| crystal | case | method | remark | result |
|---|---|---|---|---|
| a free-standing (001) film of 6 cation layers cut from monoclinic (P21/c) ZrO2 | with 4 H2O taken up on each face per 27 Å² cell | r2SCAN on r2SCAN+rVV10 geometries | the same calculation in r2SCAN+rVV10 missed its lab check | specific surface energy (mean of both faces, relative to the crystal and free H2O at 0 K) -0.94 J/m^2; adsorption energy per H$_2$O relative to the bare film (negative if favorable) -1.057 eV |
| isolated slab with 6 metal-atom layers built from bulk P21/c Hf$_{0.5}$Zr$_{0.5}$O$_2$ in the (100) orientation | Hf and Zr in alternate planes, with 2 NH3 taken up on each face per 27 Å² cell | r2SCAN+rVV10 | not checked against measurements | specific surface energy (mean of both faces, relative to the crystal and free NH3 at 0 K) 0.49 J/m^2; E$_{rel}$ w.r.t. monoclinic P21/c bulk and NH$_3$(g) at 0 K 139.2 meV per cation; adsorption energy per NH$_3$ relative to the bare film (negative if favorable) -1.350 eV |
| isolated slab with 6 metal-atom layers built from bulk P21/c HfO$_2$ in the (010) orientation | at -3% biaxial strain, bare | HSE06 on r2SCAN+rVV10 geometries | not checked against measurements | specific surface energy (mean of both faces, relative to the equally strained crystal) 1.40 J/m^2; energy relative to the unstrained bulk monoclinic (P21/c) phase 433.4 meV per cation; ΔE$_{bulk}$ of the parent crystal at the same strain vs. the strain-free m-phase (P21/c) 71.6 meV per cation; unsigned vacuum potential jump ΔV$_{vac}$ between opposite faces 0.00 eV |